{"formula": "a-InGaZnO₄ model prepared by cooling at 3 K/ps", "case": "O atom (bonded to 2 In, 1 Ga and 1 Zn; 2.32 Å from the defect) at an O vacancy (charge +2; the missing O was bonded to 1 In, 1 Ga and 2 Zn; nearest metals Ga at 1.9 Å, In at 2.1 Å, Zn at 2.5 Å, Zn at 2.5 Å and In at 3.7 Å)", "xc": "LAK on r2SCAN geometries", "remark": "such values missed their lab check; a learned potential made the glass; the sign means little, as η is near 1", "C_Q(¹⁷O) [MHz]": 2.90}